Task: estimate the r²SCAN+D3(BJ)-ATM result for SrRhSn [P4/nmm, no. 129].
Answer: calculated bandgap energy 0.00 eV

Q: What does AM05 give for BaCuAs [P-6m2, no. 187] (remark: doubtful: the gap is so narrow that the bands may be crossed or inverted)?
A: The calculated bandgap energy is 0.10 eV.

Task: estimate the TASK result for GaAlAsSb [P3m1, no. 156] (at a pressure of 8 GPa).
Answer: calculated bandgap energy 1.32 eV

Task: estimate the DFT-LDA result for BaBi2Te4 [R-3m, no. 166].
Answer: calculated bandgap energy 0.47 eV

Q: What does DD-RSH-CAM give for Tl2PbICl3 [Cm, no. 8]?
A: The calculated bandgap energy is 4.29 eV.

Task: estimate the DFT-LDA result for ordered SiSe0.5S1.5 [P2_1, no. 4].
Answer: calculated bandgap energy 2.41 eV

Q: What does HSE06 hybrid DFT give for BaSrI3Cl [R3m, no. 160]?
A: The calculated bandgap energy is 4.85 eV.

Task: estimate the TASK result for ordered Mg0.8Zn0.2Se [R-3m, no. 166].
Answer: calculated bandgap energy 2.49 eV

Q: What does r2SCAN meta-GGA give for YScAl2N4 [C2/m, no. 12] (under biaxial strain of +2.4% in the (010) plane, other dimensions fixed)?
A: The calculated bandgap energy is 1.29 eV.

Task: estimate the DFT (PBEsol) result for Ta2MoSi [P42/mmc].
Answer: calculated bandgap energy 0.00 eV

Task: estimate the DFT (PBEsol) result for Al5As2Sb3 [R3m].
Answer: calculated bandgap energy 0.56 eV

Q: What does HISS give for GeS2 (germanium disulphide) [I-42d, no. 122] ((110) biaxial strain, ε = -1.2%)?
A: The calculated bandgap energy is 4.34 eV.
Experimentally, unstrained GeS2 (phase not stated) has a band gap of 3.4 eV.

Q: What does HSE06 hybrid DFT give for LaTe2 [Pmmn]?
A: The calculated bandgap energy is 0.00 eV.

Task: estimate the HSE06 hybrid DFT result for ScZrSnN [P-6m2, no. 187] (in the unit cell of ScTiSnN).
Answer: calculated bandgap energy 0.00 eV

Q: What does sX-LDA give for SeOF2 [P21/m] (at 4 GPa)?
A: The calculated bandgap energy is 5.11 eV.

Task: estimate the HSE06 hybrid DFT result for LaLu4AgS8 [R3m, no. 160].
Answer: calculated bandgap energy 2.99 eV